Simulation summary

We ran optB88-vdW//rev-vdW-DF2 on the COH/Rh(211) adsorption system (remark: the same calculation in rev-vdW-DF2 missed its lab check) and found that its formation energy referenced to gas-phase CH₄, H₂O and H₂ is 0.95 eV.
We ran r²SCAN+rVV10//rev-vdW-DF2 on AlBrCl₃ on Al-terminated γ-TiAl(110) (remark: the same calculation in rev-vdW-DF2 missed its lab check; the slab's lower magnetic state isn't used) and found that its E_f (vs. Al(s), HBr(g), HCl(g), H₂(g)) is -6.37 eV.
We ran rev-vdW-DF2 on the CHCO/Ru(0001) adsorption system (remark: this method missed its lab check) and found that its formation energy referenced to gas-phase CH₄, H₂O and H₂ is 2.04 eV.
When oxygen vacancy in amorphous InGaZnO₄ (cooling rate 3 K/ps) (mean over sites, Fermi level at the conduction band minimum, against ½O2) is calculated with HSE06 (relaxed in HSE06) (remark: a learned potential made the glass; not checked against measurements; some of its traps are shallow in r2SCAN, and may ionise in a larger cell), the ΔEf (charge 0) is 3.50 eV.
When incoming N atom adsorbed on Mo(110) with 12.5 NH per nm² already on the surface (1.12 nm² cell) is calculated with r²SCAN+rVV10//rev-vdW-DF2 (remark: the same calculation in rev-vdW-DF2 missed its lab check on clean surfaces), the formation energy relative to NH₃(g) and H₂(g) is -0.32 eV and the change in adsorption energy relative to the clean surface (positive = weaker binding) is 0.63 eV.
When amorphous indium zinc oxide (In:Zn = 2:1 in atomic ratio) with interstitial oxygen (at a site where it rests at charge 0 as a peroxide ion, with O bonded to In at 2.11 Å, In at 2.23 Å, and O bonded to Zn at 1.97 Å, In at 2.20 Å, Fermi level at the conduction band minimum, against ½O2) is calculated with DFT (r2SCAN) (remark: a learned potential made the glass; not checked against measurements, and a related check on crystals missed; a single hole may be bound too weakly; one site in one model), the ΔEf (charge -1) is 0.48 eV.
When interstitial H in amorphous In-Ga-Zn oxide (In:Ga:Zn = 2:1:2) (mean over sites, Fermi level at the conduction band minimum, against ½H2) is calculated with hybrid DFT (HSE06) (remark: a learned potential made the glass; not checked against measurements; some of its traps are shallow in r2SCAN, and may ionise in a larger cell), the ΔEf (charge -1) is 0.64 eV.
We ran r²SCAN+rVV10//rev-vdW-DF2 on the CH₂C(O)CHCC/Co(0001) adsorption system (remark: the same calculation in rev-vdW-DF2 missed its lab check) and found that its formation energy referenced to gas-phase CH₄, H₂O and H₂ is 6.98 eV.
When N_O in amorphous In-Ga-Zn-O (In:Ga:Zn = 3:1:2) (at an O site originally bonded to Ga at 1.88 Å, Zn at 2.01 Å, In at 2.10 Å, In at 2.16 Å, Fermi level at the conduction band minimum, against ½N2 and ½O2) is calculated with hybrid DFT (HSE06) (remark: a learned potential made the glass; not checked against measurements, and a related check on crystals missed; one site in one model; may include the glass's own relaxation), the ΔEf (charge +1) is 4.39 eV and the ΔEf (charge -1) is 3.57 eV.
We ran hybrid DFT (HSE06) on V_O near the Al₂O₃/GaN(0001) interface (1.7 Å into the amorphous Al2O3 from interface 2, the N face, (000-1), of GaN against Al2O3, at a site bonded to 3 Al, Fermi level at the VBM of GaN, against O2 molecules) (remark: one site in one model; a lower structure may be missing; not checked against measurements) and found that its ΔEf, charge state +2 is 1.53 eV.
When H* on EtCp-precovered Ir(111) (1.9 EtCp/nm²) (1.61 nm² cell) is calculated with r²SCAN+rVV10//rev-vdW-DF2 (remark: the same calculation in rev-vdW-DF2 missed its lab check on clean surfaces), the ΔEf (vs. H₂(g)) is -0.43 eV.
When an N vacancy near the interface of SiO2 on Si3N4 (0.7 Å into the amorphous Si3N4 from interface 1, at a site bonded to 3 Si, Fermi level at the VBM of amorphous Si3N4, against N2 molecules) is calculated with hybrid DFT (HSE06) (remark: one site in one model; the defect moves or rebonds away from this site; not checked against measurements), the ΔEf, charge state +1 is 1.21 eV.
When MoO2(HCl)(NH)Cl adsorbed on Mo/N-terminated β-Mo2N(001) is calculated with RPBE//rev-vdW-DF2 (remark: the same calculation in rev-vdW-DF2 missed its lab check; some starts fell apart, so it may be short-lived), the formation energy relative to Mo(s), HCl(g), NH₃(g), H₂O(g) and H₂(g) is -2.98 eV.
When F_O in a-Ga₂O₃ (at an O site originally bonded to Ga at 1.82 Å, Ga at 1.84 Å, Ga at 1.89 Å, Fermi level at the conduction band minimum, against ½F2 and ½O2) is calculated with HISS (remark: a learned potential made the glass; not checked against measurements; one site in one model), the ΔEf (charge +1) is 1.18 eV.
We ran RPBE//rev-vdW-DF2 on NHCH₂CH₂N on the mixed aluminum/nickel-terminated NiAl (110) surface (remark: the same calculation in rev-vdW-DF2 missed its lab check) and found that its formation energy referenced to gas-phase NH₃, CH₄ and H₂ is 3.21 eV.
When N_O in amorphous In-Ga-Zn-O (In:Ga:Zn = 2:3:1) (at an O site originally bonded to Ga at 1.95 Å, Ga at 2.12 Å, In at 2.13 Å, In at 2.30 Å, Fermi level at the conduction band minimum, against ½N2 and ½O2) is calculated with HSE06 (relaxed in HSE06) (remark: a learned potential made the glass; not checked against measurements, and a related check on crystals missed; one site in one model), the ΔEf (charge +1) is 5.60 eV, the ΔEf (charge 0) is 4.80 eV and the ΔEf (charge -1) is 3.55 eV.
When V_O near the Al₂O₃/Al₀.₂₅Ga₀.₇₅N(0001) interface (4.7 Å into the amorphous Al2O3 from interface 2, the N face, (000-1), of Al0.25Ga0.75N against Al2O3, at a site bonded to 3 Al, Fermi level at the VBM of Al0.25Ga0.75N, against O2 molecules) is calculated with DFT (r2SCAN) (remark: one site in one model; a lower structure may be missing; not checked against measurements), the ΔEf, charge state +2 is 2.03 eV.
When c-C(CH₃)CH₂CH₂CHCH on Al₃Sc(111) with mixed Al/Sc termination is calculated with rev-vdW-DF2 (remark: this method missed its lab check), the formation energy relative to CH₄(g) and H₂(g) is 4.91 eV.
We ran HISS on Cl_O in amorphous In-Ga-Zn-O (In:Ga:Zn = 1:1:4) (at an O site originally bonded to Zn at 1.91 Å, Zn at 1.92 Å, In at 2.08 Å, Fermi level at the conduction band minimum, against ½Cl2 and ½O2) (remark: a learned potential made the glass; not checked against measurements; one site in one model) and found that its ΔEf (charge +1) is 1.18 eV.
When interstitial O near the a-HfO₂/a-InGaZnO₄ interface (1.4 Å into the amorphous InGaZnO4 from interface 1, bonded to 1 O at charge +2, bonded to 1 Ga + 3 Zn at charge -2, Fermi level at the VBM of amorphous InGaZnO4, against O2 molecules) is calculated with hybrid DFT (HSE06) (remark: one site in one model; includes a wider rearrangement of the stack; the defect moves or rebonds away from this site; not converged with the cell's size; not checked against measurements), the ΔEf, charge state +2 is -2.15 eV.
When CH₂C on a tetragonal MoSi₂(110) surface terminated by both Mo and Si atoms is calculated with RPBE//rev-vdW-DF2 (remark: the same calculation in rev-vdW-DF2 missed its lab check), the formation energy relative to CH₄(g) and H₂(g) is 2.20 eV.
We ran RPBE//rev-vdW-DF2 on CH₃C(O)CHC(CH₂)O on Al-terminated θ-CuAl₂(001) (remark: the same calculation in rev-vdW-DF2 missed its lab check) and found that its formation energy referenced to gas-phase CH₄, H₂O and H₂ is 4.76 eV.
When interstitial H near the a-HfO₂/a-Al₂O₃ interface (1.4 Å into the amorphous Al2O3 from interface 2, bonded to 1 O at charge +1, bonded to 2 Hf at charge -1, Fermi level at the VBM of amorphous HfO2, against H2 molecules) is calculated with hybrid DFT (HSE06) (remark: one site in one model; not converged with the cell's size; its depth differs with its charge; not checked against measurements), the ΔEf, charge state -1 is 3.77 eV.
We ran r²SCAN+rVV10//rev-vdW-DF2 on Ti(N(CH3)2)2(NH3) adsorbed on N/Ti-terminated TiN(100) (remark: the same calculation in rev-vdW-DF2 missed its lab check) and found that its E_f (vs. Ti(s), CH₄(g), NH₃(g), H₂(g)) is 0.95 eV.
When Si(CH3)2(N(C(CH3)(NCH(CH3)2))(CH(CH3)2)) adsorbed on Cu(111) is calculated with r²SCAN+rVV10//rev-vdW-DF2 (remark: the same calculation in rev-vdW-DF2 missed its lab check), the formation energy relative to CH₄(g), NH₃(g), SiH₄(g) and H₂(g) is 6.35 eV.
We ran optB88-vdW//rev-vdW-DF2 on the CHCHCCHCHC/W(110) adsorption system (remark: the same calculation in rev-vdW-DF2 missed its lab check) and found that its formation energy relative to CH₄(g) and H₂(g) is 3.96 eV.
When Ir(CH₂CHCH₂) adsorbed on Si-terminated IrSi(011) (axes b < a < c) is calculated with RPBE//rev-vdW-DF2 (remark: the same calculation in rev-vdW-DF2 missed its lab check), the formation energy (reference species: Ir(s), CH₄(g), H₂(g)) is 3.10 eV.
When amorphous indium gallium oxide (In:Ga = 1:1 in atomic ratio) with interstitial chlorine (at a site where it rests at charge -1 as a chloride ion, with Cl bonded to In at 2.63 Å, In at 2.67 Å, Ga at 2.70 Å, Fermi level at the conduction band minimum, against ½Cl2) is calculated with hybrid DFT (HSE06) (remark: a learned potential made the glass; not checked against measurements; one site in one model), the ΔEf (charge -1) is -0.79 eV.
When c-CH(Si)CHCHCHCH on NiSi(111) with mixed Ni/Si termination is calculated with r²SCAN+rVV10//rev-vdW-DF2 (remark: the same calculation in rev-vdW-DF2 missed its lab check), the formation energy referenced to gas-phase SiH₄, CH₄ and H₂ is 4.66 eV.
We ran DFT (r2SCAN) on an interstitial O atom near the interface of a Si₄O₅N₂ layer on Si(001) (5.0 Å into the amorphous Si4O5N2 from interface 2, bonded to 1 N + 1 Si at charge 0, bonded to 2 Si at charge -2, Fermi level at the VBM of Si, against O2 molecules) (remark: one site in one model; not converged with the cell's size; its depth differs with its charge; not checked against measurements) and found that its ΔEf, charge state -1 is 0.08 eV.
When Ru(CH3C(O)CC(CH3)O)(acac) adsorbed on Ru/Si-terminated CsCl-type RuSi(110) (acac: acetylacetonate) is calculated with r²SCAN+rVV10//rev-vdW-DF2 (remark: the same calculation in rev-vdW-DF2 missed its lab check), the E_f (vs. Ru(s), CH₄(g), H₂O(g), H₂(g)) is 11.43 eV.
We ran DD-PBE0 on a peroxide O-O bond arising from self-trapping of holes (net charge +2) in amorphous In-Ga-Zn-O with [In]:[Ga]:[Zn] = 1:3:6 (on atoms within a few Å of an O site at the top of the valence band, originally bonded to Zn at 1.93 Å, Zn at 2.02 Å, Zn at 2.03 Å, Zn at 2.13 Å, Fermi level at the conduction band minimum, against the perfect film) (remark: a learned potential made the glass; not checked against measurements, and a related check on crystals missed; one site in one model) and found that its ΔEf (charge +2) is 4.20 eV.